Simulation summary

r²SCAN+rVV10 gives Y<sub>4</sub>GaTe<sub>2</sub>S (P2/m) an electrons per atom (filled shells, Y 4d) of 2.1, a band centre from the Fermi level (filled shells, Y 4d) of -2.96 eV, an electrons per atom (filled shells, Ga 4s) of 1.2, a band centre from the Fermi level (filled shells, Ga 4s) of -6.17 eV, an electrons per atom (filled shells, Ga 4p) of 2.6 and a band centre from the Fermi level (filled shells, Ga 4p) of -1.27 eV.
r2SCAN meta-GGA predicts that Sr<sub>3</sub>In<sub>2</sub>Ga<sub>2</sub> (C2/m) has an electrons per atom (filled shells, Ga 4p) of 2.7 and a band centre from the Fermi level (filled shells, Ga 4p) of -2.13 eV.
r²SCAN+rVV10 predicts that La<sub>6</sub>BiSb<sub>3</sub>As<sub>2</sub> (C2/m) has an electrons per atom (filled shells, La 5d) of 1.9, an electrons per atom (filled shells, La 4f) of 0.2, a band centre from the Fermi level (filled shells, La 4f) of -1.18 eV, an electrons per atom (filled shells, Bi 6s) of 1.6, a band centre from the Fermi level (filled shells, Bi 6s) of -10.15 eV and an electrons per atom (filled shells, Bi 6p) of 3.7.
r2SCAN meta-GGA predicts that Co<sub>2</sub>Zn<sub>3</sub>Si (Fd-3m) has an electrons per atom (filled shells, Co 3d) of 8.2, a band centre from the Fermi level (filled shells, Co 3d) of -2.01 eV, an electrons per atom (filled shells, Zn 3d) of 10, a band centre from the Fermi level (filled shells, Zn 3d) of -7.64 eV, an electrons per atom (filled shells, Si 3p) of 3.3 and a band centre from the Fermi level (filled shells, Si 3p) of -4.96 eV.
r2SCAN meta-GGA predicts that CaLaPd<sub>5</sub>Ga<sub>2</sub> (P4/mmm) has an electrons per atom (filled shells, La 5d) of 2.2, a band centre from the Fermi level (filled shells, La 5d) of -3.01 eV, an electrons per atom (filled shells, La 4f) of 0.2, a band centre from the Fermi level (filled shells, La 4f) of -2.80 eV, an electrons per atom (filled shells, Pd 4d) of 9.3 and a band centre from the Fermi level (filled shells, Pd 4d) of -3.15 eV.
r²SCAN+rVV10 predicts that C<sub>13</sub>H<sub>13</sub>NO<sub>3</sub>S (P-1) has an electrons per atom (filled shells, C 2p) of 2.9, a band centre from the valence band top (filled shells, C 2p) of -4.68 eV, an electrons per atom (filled shells, H 1s) of 0.7, a band centre from the valence band top (filled shells, H 1s) of -5.82 eV, an electrons per atom (filled shells, O 2p) of 4.6 and a band centre from the valence band top (filled shells, O 2p) of -4.14 eV.
r²SCAN+rVV10 gives Cs<sub>2</sub>CoPd<sub>2</sub>S<sub>4</sub> (Fmmm) an electrons per atom (filled shells, S 3p) of 4.7 and a band centre from the valence band top (filled shells, S 3p) of -3.63 eV.
r²SCAN+rVV10 predicts that La<sub>3</sub>PtSb (Pnma) has an electrons per atom (filled shells, La 5d) of 2.1, a band centre from the Fermi level (filled shells, La 5d) of -2.08 eV, an electrons per atom (filled shells, La 4f) of 0.2, a band centre from the Fermi level (filled shells, La 4f) of -2.14 eV, an electrons per atom (filled shells, Pt 5d) of 8.8 and a band centre from the Fermi level (filled shells, Pt 5d) of -3.72 eV.
r²SCAN+U gives Ni<sub>4</sub>B<sub>2</sub>S<sub>6</sub>O<sub>25</sub> (P-3) an electrons per atom (filled shells, Ni 3d) of 8.2, a band centre from the valence band top (filled shells, Ni 3d) of -2.45 eV, an electrons per atom (filled shells, B 2p) of 1.2, a band centre from the valence band top (filled shells, B 2p) of -7.34 eV, an electrons per atom (filled shells, S 3p) of 1.2 and a band centre from the valence band top (filled shells, S 3p) of -6.67 eV.
r2SCAN meta-GGA gives Ca<sub>2</sub>Pt<sub>4</sub>Ge<sub>3</sub>Bi (P-4m2) an electrons per atom (filled shells, Pt 5d) of 9.1, a band centre from the Fermi level (filled shells, Pt 5d) of -3.68 eV, an electrons per atom (filled shells, Ge 4s) of 1.6, a band centre from the Fermi level (filled shells, Ge 4s) of -9.11 eV, an electrons per atom (filled shells, Ge 4p) of 3.0 and a band centre from the Fermi level (filled shells, Ge 4p) of -3.90 eV.
r2SCAN meta-GGA gives Ag<sub>2</sub>BiF<sub>6</sub> (C2/m) an electrons per atom (filled shells, F 2p) of 5.7 and a band centre from the valence band top (filled shells, F 2p) of -3.60 eV.
r²SCAN+U predicts that Ni<sub>5</sub>GeO<sub>4</sub>(BO<sub>3</sub>)<sub>2</sub> (Pmc2<sub>1</sub>) has an electrons per atom (filled shells, B 2p) of 1.0, a band centre from the valence band top (filled shells, B 2p) of -6.96 eV, an electrons per atom (filled shells, O 2p) of 5.1 and a band centre from the valence band top (filled shells, O 2p) of -5.15 eV.
r²SCAN+U+rVV10 gives Mn(SO<sub>4</sub>)(OH)·2H<sub>2</sub>O (P2<sub>1</sub>/c) an electrons per atom (filled shells, O 2p) of 5.0 and a band centre from the valence band top (filled shells, O 2p) of -4.02 eV.
r2SCAN meta-GGA gives ordered La<sub>4</sub>Sn<sub>0.5</sub>Ge<sub>2.5</sub> (I-4) an electrons per atom (filled shells, Sn 5p) of 3.0, a band centre from the Fermi level (filled shells, Sn 5p) of -1.44 eV, an electrons per atom (filled shells, Ge 4s) of 1.4, a band centre from the Fermi level (filled shells, Ge 4s) of -7.64 eV, an electrons per atom (filled shells, Ge 4p) of 3.0 and a band centre from the Fermi level (filled shells, Ge 4p) of -1.45 eV.
r2SCAN meta-GGA predicts that RbH<sub>5</sub> (C2/m) has an electrons per atom (filled shells, Rb 4p) of 6.0, a band centre from the valence band top (filled shells, Rb 4p) of -11.61 eV, an electrons per atom (filled shells, H 1s) of 1.1 and a band centre from the valence band top (filled shells, H 1s) of -5.51 eV.
r2SCAN meta-GGA gives TbPdSb2 (P4/nmm) an electrons per atom (filled shells, Sb 5p) of 3.4 and a band centre from the Fermi level (filled shells, Sb 5p) of -3.17 eV.